DFT results

Calculations on Si dangling bond back-bonded to one Ge, one O and one Si near the interface of HfO2/SiO2 on Si0.5Ge0.5(001) pseudomorphically strained to Si (0.7 Å into the Si0.5Ge0.5 from interface 1, the upper (001) face of Si0.5Ge0.5 against SiO2, total charge 0, reaction: among the atoms of Si• + H2S, a step that breaks Ge-Si, Hf-S and S-H and forms Si-H and Si-S) with LC-ωPBE (remark: one path at one site in one model; a more direct path may be much lower; not checked against measurements) yield an E_TS − E(DB⁰) − E(H2S, gas) of 1.25 eV.

With DFT (r2SCAN), we obtain for the •Ga≡N3 defect near the interface of SiO2 on polar-face GaN (0.7 Å into the GaN from interface 1, the Ga face, (0001), of GaN against SiO2, total charge 0, reaction: among the atoms of Ga• + H2S, a step that breaks Ga-O, Ga-O and S-H and forms Ga-H and Ga-S) (remark: one path at one site in one model; a more direct path may be much lower; the top is that of the reactants' approach, before the bond breaks; not checked against measurements) an E_TS − E(DB⁰) − E(H2S, gas) of 1.19 eV.